harmonic transition-state theory on optB88-vdW//rev-vdW-DF2 gives the reaction MoCp2Cl2* → MoCpCl2* + (Cp)* on Mo(110) precovered with 6.8 Cl per nm² (surface cell area 1.75 nm²) (remark: the same calculation in rev-vdW-DF2 missed its lab check on clean surfaces' barriers; an adsorbed state may be short-lived; the path may rise further; only an estimate, as no saddle converged; may be too fast, as any rise to the separated fragments isn't counted) a log₁₀ of the forward rate constant k_f (s⁻¹) at 200 °C of -1.8, a log₁₀ of the forward rate constant k_f (s⁻¹) at 300 °C of 0.6 and a log₁₀ of the forward rate constant k_f (s⁻¹) at 400 °C of 2.4.
harmonic transition-state theory on rev-vdW-DF2 gives the Ru(acac)3* + H* → Ru(acac)2* + Hacac* step on ruthenium (10-15) (Hacac: acetylacetone (enol), acac: acetylacetonate) (remark: this method missed its lab check on barriers; the path may rise further; the barrier may be far too high, as the path may not begin at the reactant's lowest pose; only an estimate, as no saddle converged) a log10 k_fwd (s⁻¹ per site, unit coverages) at 200 °C of 6.9, a log10 k_fwd (s⁻¹ per site, unit coverages) at 300 °C of 7.8, a log10 k_fwd (s⁻¹ per site, unit coverages) at 400 °C of 8.5 and a log10 of the reverse rate coefficient in s⁻¹ per surface site at 300 °C, for unit coverages of the reacting species of -1.1.
harmonic transition-state theory on optB88-vdW//rev-vdW-DF2 gives scission of surface-bound RhCl(CO)2 into surface-bound RhCl(CO) and CO on Rh(111) predosed with Al to 11.9 atoms/nm² (surface cell area 1.01 nm²) (remark: the same calculation in rev-vdW-DF2 missed its lab check on clean surfaces' barriers; a bond is so stretched that an adsorbate may be little more than its pieces; an adsorbed state may be short-lived; it may split as it lands; the search may have missed a lower arrangement of the layer; may be too fast, as any rise to the separated fragments isn't counted) a log₁₀ of the forward rate constant k_f (s⁻¹) at 200 °C of 5.6, a log₁₀ of the forward rate constant k_f (s⁻¹) at 300 °C of 6.9 and a log₁₀ of the forward rate constant k_f (s⁻¹) at 400 °C of 7.8.
harmonic transition-state theory on RPBE//rev-vdW-DF2 gives ligand loss from adsorbed Ir(cyclo[C(CH2)CHCHCHCH])(chd) to give Ir(chd)* and cyclo[C(CH2)CHCHCHCH]* on Ir(111) (chd: 1,3-cyclohexadiene) (remark: an adsorbate's ring lies on the surface, and has nearly left its metal) a log₁₀ of the forward rate constant k_f (s⁻¹) at 200 °C of 10.8, a log₁₀ of the forward rate constant k_f (s⁻¹) at 300 °C of 11.2 and a log₁₀ of the forward rate constant k_f (s⁻¹) at 400 °C of 11.6.
harmonic transition-state theory on rev-vdW-DF2 gives the reaction Ni(Me-amd)2* → Ni(CH3NC(CH3)NCH2)(Me-amd)* + H* on Al/Ni-terminated NiAl(110) precovered with 11.0 H per nm² (1.64 nm² cell, Me-amd: N,N'-dimethylacetamidinate) (remark: this method missed its lab check on clean surfaces' barriers; may be too fast, as any rise to the separated fragments isn't counted) a log₁₀ of the forward rate constant k_f (s⁻¹) at 200 °C of -6.1, a log₁₀ of the forward rate constant k_f (s⁻¹) at 300 °C of -2.9, a log₁₀ of the forward rate constant k_f (s⁻¹) at 400 °C of -0.6 and a log10 of the unblocked reaction probability per gas-surface encounter at 300 °C (no blocking by the layer) of 0.0.